DFT results

[optB86b-vdW] USi2 (I41/amd), (100) surface, 7.7 Å film: calculated band gap = 0.00 eV
[MGGAC] monoclinic NiTi (P21/m): calculated band gap = 0.00 eV [lab value: band gap 0 eV (martensite, metallic, no gap)]
[HISS] Nb2Sn (I4/mmm), (001) surface, 9.1 Å film: calculated band gap = 0.00 eV
[HISS] tetragonal Ca5Pd4Au (P4/mmm): calculated band gap = 0.00 eV
[sX-LDA] orthorhombic Al3As2Sb (Pmn21): calculated band gap = 1.02 eV
[optB88-vdW] Sc5Ru4Rh (P4/mmm), (110) surface, 9.0 Å film: calculated band gap = 0.00 eV
[HSE06] tetragonal Y5Cu4Ga (110) (P4/mmm), 4.9 Å thick layer: calculated band gap = 0.00 eV
[HSE06] Sr2Ag, (101) film, about 10 Å thick, with La for the outermost Sr: calculated band gap = 0.00 eV
[HISS+SOC] tetragonal Sr4PbSe5 (100) (I4/m), 4.9 Å thick layer: calculated band gap = 1.12 eV
[LAK] AgAuInBSe4 (I-4): calculated band gap = 0.80 eV
[HSE06] Y2S2Se (Immm), (100) surface, 12.0 Å film: calculated band gap = 2.31 eV
[PBEsol] tetragonal Cs2Rb2OAt2 (100) (I4/mmm), 8.5 Å thick layer: calculated band gap = 0.65 eV